Computed values

DFT-r2SCAN run on O45.45Hf18.18Si18.18N18.18 glass, B_Si defect, mean over sites, Fermi level at the valence band's top, against α-rhombohedral B and Si (remark: the same calculation in HSE06 failed its lab check in oxides; a learned potential made the glass) finished: formation energy (charge 0) = 2.79 eV, formation energy (charge -1) = 3.20 eV